Calculated properties

compound; space group; system; method; remark; result
CuP3O8; C2/m; -; SevenNet-0+D3(BJ) (machine-learned potential); doubtful: it relaxed to a cell whose proportions differ from the given one's by over 8%; volume per atom 11.7 Å³ per atom
IrRh2Al3; P4/mmm; (110) surface, 8.4 Å thick; HSE12; -; electronic DOS in a window of about ±0.2 eV centered on the Fermi energy 0.264 states/eV per atom
Ca2NI; P63/mmc; neutral vacant nitrogen site (Va_N), 32-site supercell, all Δμ = 0 relative to the elemental phases; DFT-PBEsol; -; energy of formation 3.49 eV
LaCoPdSb2; Cmme; -; DFT-r2SCAN; -; "unit-cell parameter a 6.438 angstrom; cell parameter along the b axis 6.453 angstrom; c-axis lattice parameter 10.13 angstrom"
NdAgSn; P63mc; -; DFT-HSE06; -; net magnetization 1.15 μB per atom
NbPt2; I4/mmm; (110) surface, 9.6 Å film; TASK; -; work function Φ 4.45 eV
YVOSe2; C2/m; substitutional barium on the yttrium site (Ba_Y), site fraction 1/6; DFT-r2SCAN; -; "unit-cell parameter a 11.57 angstrom; cell parameter along the b axis 3.767 angstrom; c-axis lattice parameter 8.505 angstrom; doped-site bond distance d_avg, averaged over the 3 nearest neighbours 2.639 angstrom; relative change in mean atomic volume 2.714 %"
Zr4Zn2S; C2/m; (100) surface, 13.3 Å thick; DFT-r2SCAN; -; electronic DOS in a window of about ±0.2 eV centered on the Fermi energy 1.056 states/eV per atom
ordered KCu2NbTe0.5Se3.5; P1; two dopants in close proximity; DFT-HSE06; -; minimum distance between the two tellurium atoms 3.967 angstrom
ZrSn2S2Se4; P3m1; substitutional bismuth on the tin site (Bi_Sn) (next to 3 S and 3 Se), site fraction 1/8; SCAN0; -; calculated E_gap (HOMO-LUMO) 0.000 eV
Ba3RuFe2O9; P-3m1; substitutional cobalt on the iron site (Co_Fe), site fraction 1/4; DFT-r2SCAN; -; "unit-cell parameter a 5.627 angstrom; c-axis lattice parameter 6.901 angstrom; doped-site bond distance d_avg, averaged over the 6 nearest neighbours 2.014 angstrom; relative change in mean atomic volume -0.773 %"
Fe3W; Pm-3m; -; WC; -; net magnetization 0.43 μB per atom
IrRuPt8Ni2Si8; Pm; -; DFT-HSE06; -; calculated Eg 0.00 eV
Lu2Si2O7; P41212; neutral vacant oxygen site (Va_O) (site 3 of 4), 44-site supercell, all Δμ = 0 relative to the elemental phases; MACE-MPA-0 (machine-learned potential); -; energy of formation 6.14 eV
HfSn2S3Se3; -; neutral S vacancy (next to 1 Hf and 2 Sn) in a sheet, 27-atom cell; DFT-r2SCAN; -; work function Φ 5.08 eV
ordered Rb2MgI0.5Cl0.5Br3; C2/m; -; DFT-HSE06; -; volume per atom 35.7 Å³ per atom